Calculated properties

r2SCAN + T-matrix and Boltzmann transport predicts that a substitutional Sc impurity in C (Fd3̄m) (charge -1, no free-carrier scattering, 1e20 defects/cm³, 300 K, relaxation-time approximation) (remark: this method missed its lab check on dopants that give free carriers; may not be converged in the phonon mesh) has an upper cutoff frequency for 50% of the cumulative phonon thermal conductivity of 9.7 THz and a MFP at the 50% point of the phonon thermal conductivity accumulation function of 180 nm.
PBEsol (partly with r2SCAN force constants) + T-matrix and Boltzmann transport predicts that interstitial P in cubic BAs (F-43m) (charge -1, no free-carrier scattering, 1e20 defects/cm³, 300 K, relaxation-time approximation) (remark: the same calculation in r2SCAN missed its lab check on dopants that give free carriers; from a small supercell, whose images affect the defect strongly) has an upper cutoff frequency for 50% of the cumulative phonon thermal conductivity of 1.8 THz and a MFP at the 50% point of the phonon thermal conductivity accumulation function of 760 nm.
r2SCAN + Boltzmann transport (3- and 4-phonon and isotope scattering) predicts that zinc-blende GeSi (ordered model, 300 K, relaxation-time approximation) (remark: the real, disordered material conducts heat much less well) has an upper cutoff frequency for 10% of the cumulative phonon thermal conductivity of 0.75 THz, an upper cutoff frequency for 50% of the cumulative phonon thermal conductivity of 2.1 THz and an upper cutoff frequency for 90% of the cumulative phonon thermal conductivity of 4.0 THz.
r2SCAN + T-matrix and Boltzmann transport predicts that a N atom occupying a C lattice site in 3C-SiC (charge +1, no free-carrier scattering, 1e20 defects/cm³, 300 K, relaxation-time approximation) (remark: this method missed its lab check on dopants that give free carriers; the defect's scattering is probably a little low; the change in the bonds probably reaches beyond the atoms calculated) has an upper cutoff frequency for 50% of the cumulative phonon thermal conductivity of 5.2 THz and a MFP at the 50% point of the phonon thermal conductivity accumulation function of 620 nm.
HSE06 (partly with r2SCAN force constants) + T-matrix and Boltzmann transport predicts that a Pb atom occupying an Al lattice site in w-AlN (charge +1, no free-carrier scattering, 1e20 defects/cm³, 300 K, relaxation-time approximation) (remark: the same calculation in r2SCAN missed its lab check on dopants that give free carriers; the defect's scattering is probably a little low; from a small supercell, whose images affect the defect strongly) has an upper cutoff frequency for 50% of the cumulative phonon thermal conductivity of 7.1 THz and a MFP at the 50% point of the phonon thermal conductivity accumulation function of 52 nm.
PBEsol (partly with r2SCAN force constants) + T-matrix and Boltzmann transport predicts that a Cr atom occupying an In lattice site in GaInZnO₄ (R3m) (ordered model, neutral, 3 unpaired electrons, 1e20 defects/cm³, 300 K, relaxation-time approximation) (remark: the same calculation in r2SCAN missed its lab check; leaves out scattering by the defect's spin or reorientation; the real, disordered material conducts heat much less well) has an upper cutoff frequency for 50% of the cumulative phonon thermal conductivity of 1.6 THz and a MFP at the 50% point of the phonon thermal conductivity accumulation function of 210 nm.
r2SCAN + T-matrix and Boltzmann transport gives an Y atom occupying a Ga lattice site in wurtzite GaN (neutral, 1e20 defects/cm³, 300 K, relaxation-time approximation) (remark: this method missed its lab check) an upper cutoff frequency for 50% of the cumulative phonon thermal conductivity of 2.6 THz and a MFP at the 50% point of the phonon thermal conductivity accumulation function of 220 nm.
r2SCAN + T-matrix and Boltzmann transport predicts that a P atom occupying a Ga lattice site in zinc-blende GaAs (F4̄3m) (charge +1, 1 unpaired electron, no free-carrier scattering, 1e20 defects/cm³, 300 K, relaxation-time approximation) (remark: this method missed its lab check on dopants that give free carriers; the defect's scattering is probably a little low; leaves out scattering by the defect's spin or reorientation) has an upper cutoff frequency for 50% of the cumulative phonon thermal conductivity of 2.3 THz and a MFP at the 50% point of the phonon thermal conductivity accumulation function of 59 nm.